First-principles data

VFe6Si5 in Immm was studied in r²SCAN, where its theoretical VBM–CBM gap equals 0.00 eV.
wurtz-stannite AgCd2GaSe4 was studied in r2SCAN+rVV10, where its elastic stiffness constant C11 equals 76.8 GPa, its elastic stiffness constant C12 equals 48.0 GPa, its elastic stiffness constant C13 equals 41.6 GPa, its elastic stiffness constant C22 equals 76.8 GPa, its elastic stiffness constant C23 equals 41.9 GPa and its elastic stiffness constant C33 equals 91.1 GPa.
Within r2SCAN+rVV10, Sn3TeSe2 in No. 164 is found to have a theoretical VBM–CBM gap of 0.00 eV.
Within r2SCAN+rVV10, La3AsTe2 in C2/m is found to have a barycentre of the filled part of the As 4p band referenced to the Fermi energy of -2.73 eV, an occupation n_5s per Te atom of 1.6, a barycentre of the filled part of the Te 5s band referenced to the Fermi energy of -12.06 eV, an occupation n_5p per Te atom of 4.4 and a barycentre of the filled part of the Te 5p band referenced to the Fermi energy of -3.81 eV.
Ta2V3Mo4 in No. 12 was studied in r²SCAN, where its electric field gradient V_zz at Ta equals 4.97 ×10²¹ V/m², its η_Q(Ta) equals 0.46, its magnitude of C_Q(Ta) equals 381 MHz and its maximum tantalum nuclear quadrupole resonance (NQR) frequency equals 79.8 MHz.
Ag2InSe3 in No. 9 was studied in r2SCAN+rVV10, where its elastic stiffness constant C44 equals 3.8 GPa, its elastic stiffness constant C55 equals 8.3 GPa, its elastic stiffness constant C66 equals 11.0 GPa, its elastic stiffness constant C15 equals 5.1 GPa, its elastic stiffness constant C25 equals -4.7 GPa and its elastic stiffness constant C35 equals -1.0 GPa.
Within r²SCAN, Ba3Cu3Sc4O12 in No. 140 is found to have a bulk modulus B_0 of 134 GPa.
Ba6Co2ON6 in R-3 was studied in r²SCAN, where its worst-axis ρ_0λ equals 258 ×10⁻¹⁶ Ω m² and its transport spin polarization equals 100 %.
Within r²SCAN, SmMn2Si2 in No. 139 is found to have a Bader volume averaged over Sm sites of 18.2 Å^3, a Bader volume averaged over Mn sites of 13.8 Å^3 and a Bader volume averaged over Si sites of 20.4 Å^3.
Within r²SCAN, CaMnGe in P4/nmm is found to have an average spin moment per Mn atom including induced moments of 4.43 Bohr magnetons.
Sc3PdAl3Ge2 in No. 189 was studied in r²SCAN, where its L* value equals 77, its colour parameter a* equals -2, its CIELAB b* equals 2 and its chroma (C*_ab) equals 3.
Within r²SCAN, ZrCo5Ga7 in No. 44 is found to have a shear modulus G of 77.5 GPa, a Young modulus of 197 GPa, a ν of 0.27, a ρ of 8.24 g/cm3, a bulk modulus under hydrostatic loading of 142 GPa and a universal anisotropic index of 0.07.